First-principles data

DFT (r2SCAN) gives Fe3Co4Ge2 in No. 164 a bulk modulus B of 180 GPa.
r²SCAN+rVV10 gives Tl2HgSnTe4 in No. 121 a bulk modulus B of 27 GPa.
DFT (r2SCAN) gives Li2BeSiO4 in No. 7 a bulk modulus B of 116 GPa.
r²SCAN+rVV10 predicts that Pb3MoO6 in No. 15 has a bulk modulus B of 24 GPa.
DFT (PBEsol) gives SrRh2P2 in No. 139 a bulk modulus B of 94 GPa.
DFT (r2SCAN) gives Si2BP in R3m a bulk modulus B of 112 GPa.
r²SCAN+rVV10 gives Hf5GaSn3 in No. 193 a bulk modulus B of 128 GPa.
r²SCAN+rVV10 gives Nd5AlTe4 in No. 87 a bulk modulus B of 60 GPa.
DFT (PBEsol) predicts that YMg2In3 in No. 47 has a bulk modulus B of 53 GPa.
DFT (r2SCAN) predicts that In2SnTe in No. 122 has a bulk modulus B of 36 GPa.
r²SCAN+U predicts that Ni4V2O9 in P-3c1 has a bulk modulus B of 197 GPa.
DFT (r2SCAN) gives InAlO3 in No. 62 a bulk modulus B of 220 GPa.
r²SCAN+rVV10 predicts that Sc2CO in No. 166 has a bulk modulus B of 176 GPa.
r²SCAN+rVV10 predicts that Cu4CdZnSn2S8 in No. 111 has a bulk modulus B of 78 GPa.
DFT (r2SCAN) gives MnAlSi in No. 107 a bulk modulus B of 188 GPa.
DFT (r2SCAN) gives CoIn8 in No. 97 a bulk modulus B of 33 GPa.
DFT (r2SCAN) predicts that Zr2Cd3 in I4/mmm has a bulk modulus B of 85 GPa.
r²SCAN+U gives Ti2VO4 in Cmmm a bulk modulus B of 174 GPa.
DFT (r2SCAN) gives ScZrN2 in No. 123 a bulk modulus B of 242 GPa.
DFT (r2SCAN) predicts that PrNiIn4 in No. 63 has a bulk modulus B of 74 GPa.
DFT (r2SCAN) gives HoWB4 in No. 55 a bulk modulus B of 234 GPa.
DFT (r2SCAN) gives Y2CoRu3 in No. 166 a bulk modulus B of 155 GPa.
DFT (r2SCAN) predicts that dolomite-type SrSn(BO3)2 has a bulk modulus B of 118 GPa.
DFT (r2SCAN) gives W5Si3N in P63/mcm a bulk modulus B of 283 GPa.